[r2SCAN+rVV10] clean C54-TiSi₂(001), surface Si atom (bonded to H, 2 Si and 4 Ti; 0.1 Å above the adsorbate-free surface's top heavy atom) beside reacted SiH2(NHtBu)2 (split into C8H21N2Si (on Si and Ti) and H (on Si)), adsorbate coverage of 0.64 per nm² (remark: the thin slab distorts; the surface is metastable, as it has a lower form; other products may be lower): Si-H bond distance = 1.52 Å, lower end of the Si–Si bond-length range = 2.46 Å, longest Si–Si bond length = 2.60 Å, shortest Si–Ti bond = 2.65 Å, max. Si-Ti bond distance = 2.93 Å
[r2SCAN+rVV10] adsorbed RuO₄ on amorphous HfO₂ at an OH coverage of 6.7 groups per nm², 0.84 intact molecules per nm² (remark: the gap nearly closes, so it's sensitive to the cell and method; one small patch, and a learned potential made the glass): net atoms-in-molecules (Bader) charge on the adsorbate = -0.24 e, VL shift upon adsorption = 0.07 eV
[r2SCAN+rVV10] Li/Ti co-substituted wurtzite AlN with cation-site fractions of 4.17% Li and 8.33% Ti, unstressed single-domain crystal, disorder represented by a single Al₄₂Ti₄Li₂N₄₈ quasirandom cell: frozen-ion piezoelectric constant e33 = -0.52 C/m2, e33, ionic part = 2.16 C/m2, C33 (clamped-ion) = 440 GPa
[ωB97M-V//ωB97X-D3(BJ)] gaseous SbO(OH), name: hydroxooxoantimony: oxygen 2p content of the orbital vacated by vertical electron removal = 90 %, rms radius of the orbital vacated by ionization without geometry relaxation = 1.4 Å